Within RPBE//rev-vdW-DF2, the dissociation of Mo(HF)NF$_{2}$* into MoNF$_{2}$* and HF* on Mo/N-terminated β-Mo$_{2}$N(001) is found to have an activation barrier from the adsorbed reactant of 0.15 eV.
the aqueous cleavage of the Al-O bond of Al(OH)2(H2O)-OSi(OH)3 (a cluster model of a silicate of Al) by HF2⁻ (3 further explicit waters, etchant at 1 mol/L, a path on which the metal first binds the new group) was studied in ωB97M-V/C-PCM//B3LYP-D4 (remark: this method missed its lab check; includes the metal's uptake of water; the metal may hold too few waters; forms with a further bridge, which can be much lower, were left out), where its Gibbs energy of the reactant complex relative to the separated reactants (25 °C) equals -9.9 kJ/mol, its Gibbs energy of the first transition state relative to the separated reactants (Al-F forms and H transfer, 25 °C) equals 0.9 kJ/mol, its Gibbs energy of the first intermediate relative to the separated reactants (with the bond whole and a new group other than water on the metal, 25 °C) equals -55.8 kJ/mol, its Gibbs energy of the second transition state relative to the separated reactants (Al-F forms, 25 °C) equals -31.1 kJ/mol, its Gibbs energy of the second intermediate relative to the separated reactants (with the bond whole and a new group other than water on the metal, 25 °C) equals -96.3 kJ/mol and its Gibbs energy of the third transition state relative to the separated reactants (3 H transfers, 25 °C) equals -29.6 kJ/mol.